{"formula": "hcp Al(11-20) surface", "sg": "#194", "case": "11.4-Å-thick slab", "xc": "PBEsol", "mean distance to the nearest neighbour [Å]": 2.758, "distance between the film's outermost nuclei [Å]": 9.711, "shortest distance between two atoms [Å]": 2.733}
{"formula": "cadmium mercury zinc selenide Cd5Hg2ZnSe8", "sg": "#8", "xc": "r²SCAN+D4", "remark": "doubtful: it includes the strain energy of another functional's geometry", "formation energy [eV/atom]": -0.61}
{"formula": "Ge5 N8 Si1", "sg": "#6", "case": "Bi atom occupying a Ge lattice site (Bi_Ge) (site 5 of 5), 1 of 10 replaced", "xc": "PBEsol", "remark": "doubtful", "net spin moment of the cell [μB]": 0.485, "largest spin moment on one atom [μB]": 0.085}
{"formula": "Co3O4", "sg": "Fd-3m", "case": "neutral Co vacancy (4-fold site), 28-atom cell, O-rich", "xc": "PBEsol", "remark": "not the ground state", "formation energy [eV]": -1.26}
{"formula": "Cl1 Cr2 N1(11-20) surface", "sg": "#156", "case": "9.4-Å-thick slab", "xc": "PBEsol", "remark": "doubtful", "mean distance to the nearest neighbour [Å]": 1.919, "distance between the film's outermost nuclei [Å]": 9.927, "shortest distance between two atoms [Å]": 1.706}
{"formula": "Al1 B2 N3(100) surface", "sg": "#44", "case": "8.2-Å-thick slab", "xc": "PBE", "mean distance to the nearest neighbour [Å]": 1.586, "distance between the film's outermost nuclei [Å]": 6.945, "shortest distance between two atoms [Å]": 1.465}
{"formula": "AlTaO4", "sg": "I41md", "case": "(110) surface, 4.6 Å film", "xc": "HSE06@PBE", "calculated band gap [eV]": 5.75}
{"formula": "intermetallic PtCdAl4(11-20) surface", "sg": "#166", "case": "6.4-Å-thick slab", "xc": "PBEsol", "surface energy [J/m2]": 1.20}